Simulation summary

Q: What does PBEsol give for SrPbTi2O6 in Fm-3m (remark: doubtful: the cell and its end members may not have kept one structure)?
A: The enthalpy of mixing ΔH_mix from the Pm-3m end members SrTiO3 and PbTiO3 is -0.822 meV/atom.